Simulation summary

## Co3ZnGa3 in #107
r2SCAN meta-GGA results
calculated band gap: 0.00 eV

## Rb4PtC2I2 in #12
HSE06 hybrid DFT results
calculated band gap: 1.73 eV

## Ba3SnO in #63
r2SCAN meta-GGA results
calculated band gap: 0.00 eV

## SrV2O5 in #15
r²SCAN+U results
calculated band gap: 0.33 eV

## Bi2Sb4Te3 in #164
r²SCAN+rVV10 results
calculated band gap: 0.00 eV

## nine-layer rhombohedral barium ruthenium trioxide
r2SCAN meta-GGA results
calculated band gap: 0.00 eV

## Ca3ZrSe4 in P3m1
HSE06 hybrid DFT results
calculated band gap: 0.50 eV

## WCu3As4 in #8
r²SCAN+rVV10 results
calculated band gap: 0.00 eV

## Ag3ScZrTe5 in #12
r2SCAN meta-GGA results
calculated band gap: 0.65 eV

## MoO2I2 in #15
r²SCAN+D4 results
calculated band gap: 0.00 eV

## CsBi2VO6 in P-1
G0W0 with spin-orbit coupling results
calculated band gap: 3.93 eV

## NbCo3P2 in #59
DFT (PBEsol) results
calculated band gap: 0.00 eV

## ScGaHfO5 in #58
r2SCAN meta-GGA results
calculated band gap: 4.77 eV

## Zn3GeO5 in #29
r2SCAN meta-GGA results
calculated band gap: 2.06 eV

## FePdSbO5 in #10
r²SCAN+U+rVV10 results
calculated band gap: 0.57 eV

## Be15Al4O21 in #157
HSE06 hybrid DFT results
calculated band gap: 8.81 eV

## YSbO4 in #13
HSE06 hybrid DFT results
calculated band gap: 4.39 eV

## silicon(IV) oxide in #122
PBE0 results
calculated band gap: 8.28 eV
observed: SiO2 (phase not stated): band gap 9.0 eV (indirect)

## TbTiVN4 in #2
r²SCAN+rVV10 results
remark: 4f levels left out
calculated band gap: 1.94 eV

## BiIrO3 in #63
r²SCAN+rVV10 results
calculated band gap: 0.95 eV

## Ni3HfO5 in #63
r²SCAN+U results
calculated band gap: 3.15 eV

## Sc3RhO6 in Ia-3
HSE06 hybrid DFT results
calculated band gap: 3.13 eV

## CaSmNiFeO6 in #7
HSE06 hybrid DFT results
remark: 4f levels left out
calculated band gap: 1.11 eV

## FeRuO4 in #65
HSE06 hybrid DFT results
calculated band gap: 0.61 eV

## SrRh2Ge4 in P4/mmm
r2SCAN meta-GGA results
calculated band gap: 0.00 eV

## potassium iron disulfide in #15
HSE06 hybrid DFT results
calculated band gap: 2.47 eV
observed: band gap 0.35 eV

## zirconyl oxalate in #2
r²SCAN+rVV10 results
calculated band gap: 3.47 eV

## TaNbGe2As6 in #166
r²SCAN+rVV10 results
calculated band gap: 0.00 eV

## Na4WO5 in C2/m
HSE06 hybrid DFT results
calculated band gap: 4.98 eV

## Hf3Ta2Al2Si in #63
HSE06 hybrid DFT results
calculated band gap: 0.00 eV

## Sc2GeS5 in #2
r²SCAN+rVV10 results
calculated band gap: 0.99 eV

## Hf4VC3S2 in P-3m1
DFT (PBEsol) results
calculated band gap: 0.00 eV